DFT results

Calculations on a neutral Mg vacancy (V_{Mg}) in hexagonal Mg2Ni3Pt in #194 with r2SCAN yield a change of the net moment by a vacancy of 1.34 μB.

With r2SCAN, we obtain for a neutral Mn vacancy (V_{Mn}) in cubic Mn4Pt12B in #229 a change of the net moment by a vacancy of -4.77 μB.

With r2SCAN, we obtain for a neutral Al vacancy (V_{Al}) in monoclinic Y2Al2C3 in #12 a change of the net moment by a vacancy of 0.00 μB.

Calculations on a neutral Sn vacancy (V_{Sn}) in orthorhombic SnTe in #62 with r2SCAN+rVV10 yield a change of the net moment by a vacancy of 0.00 μB.

Calculations on a neutral Ir vacancy (V_{Ir}) in half-Heusler TaIrSn with r2SCAN yield a change of the net moment by a vacancy of 0.00 μB.

With r2SCAN+U, we obtain for a neutral O vacancy (V_{O}) in cubic BaFeO3 in #221 a change of the net moment by a vacancy of 1.68 μB.

With r2SCAN+rVV10, we obtain for a neutral Te vacancy (V_{Te}) in monoclinic MoTe2 in #11 a change of the net moment by a vacancy of 0.00 μB.

With r2SCAN+rVV10, we obtain for a neutral Bi vacancy (V_{Bi}) in β-KBiS2 a change of the net moment by a vacancy of 1 μB.

Calculations on a neutral Pt vacancy (V_{Pt}) in hexagonal Ba3Pt4Au11 in #189 with r2SCAN yield a change of the net moment by a vacancy of 0.00 μB.

With r2SCAN+rVV10, we obtain for a neutral Al vacancy (V_{Al}) in trigonal AlTe in #164 a change of the net moment by a vacancy of 0.00 μB.

Calculations on a neutral Ga vacancy (V_{Ga}) in hexagonal Y4GaN3 in #194 with r2SCAN yield a change of the net moment by a vacancy of 0.00 μB.

With r2SCAN, we obtain for a neutral O vacancy (V_{O}) in cubic BaInO3 in #221 a change of the net moment by a vacancy of -2.02 μB.

With r2SCAN, we obtain for a neutral Ga vacancy (V_{Ga}) in trigonal MgRh3Ga2 in #164 a change of the net moment by a vacancy of 0.00 μB.

With r2SCAN, we obtain for a neutral Y vacancy (V_{Y}) in orthorhombic EuYRh6B4 in #47 a change of the net moment by a vacancy of 0.00 μB.

Calculations on a neutral O vacancy in La4CuAl3O12 in R-3c with r2SCAN yield a change of the net moment by a vacancy of -2 μB.

Calculations on a neutral Ta vacancy (V_{Ta}) in beta-Li3TaO4 with r2SCAN yield a change of the net moment by a vacancy of 1 μB.

Calculations on a neutral Ga vacancy (V_{Ga}) in orthorhombic Ca3GaAs3 in #62 with r2SCAN (remark: unsure) yield a change of the net moment by a vacancy of 0.00 μB.

With r2SCAN, we obtain for a neutral In vacancy (V_{In}) in trigonal In2Cr2Ti4N5 in #164 a change of the net moment by a vacancy of 0.31 μB.

Calculations on a neutral Ca vacancy (V_{Ca}) in rhombohedral Tl2CaTe2 in #166 with r2SCAN+rVV10 yield a change of the net moment by a vacancy of 0.00 μB.

With r2SCAN, we obtain for a neutral S vacancy in Ca15PoS14 in Immm a change of the net moment by a vacancy of 0.00 μB.

Calculations on a neutral In vacancy (V_{In}) in wolframite InNbO4 with r2SCAN yield a change of the net moment by a vacancy of 1 μB.

With r2SCAN, we obtain for a neutral Cu vacancy (V_{Cu}) in trigonal RhCu9Al8 in #164 a change of the net moment by a vacancy of 0.00 μB.

Calculations on a neutral Al vacancy in Zr4AlC3 in P63/mmc with r2SCAN yield a change of the net moment by a vacancy of 0.00 μB.

Calculations on a neutral N vacancy in MgZr4N5 in I4/m with r2SCAN yield a change of the net moment by a vacancy of 0.00 μB.

With r2SCAN+rVV10, we obtain for a neutral Cu vacancy (V_{Cu}) in monoclinic ordered CuAlTe1.5Se0.5 in #5 a change of the net moment by a vacancy of 0.00 μB.

With r2SCAN, we obtain for a neutral In vacancy (V_{In}) in rhombohedral AuInSe2 in #166 (remark: unsure) a change of the net moment by a vacancy of 0.00 μB.

With r2SCAN+rVV10, we obtain for a neutral Zn vacancy in L10 PdZn in P4/mmm a change of the net moment by a vacancy of 0.00 μB.